Simulation summary

We ran r²SCAN+rVV10 on Tl₂Ti₄O₉ (P-3c1, trigonal) and found that its ΔE_f is -2.84 eV atom⁻¹.
We ran DFT (r2SCAN) on Hf₃N₂Te (P6₃/mmc, hexagonal) and found that its ΔE_f is -1.28 eV atom⁻¹.